DFT results

Compound	Symmetry	System	Method	Substitution energy [eV]
Ge$_5$Si	P2$_1$, No. 4	aluminum substitutional on germanium (site 2 of 5), 1 out of 20	HSE06	0.63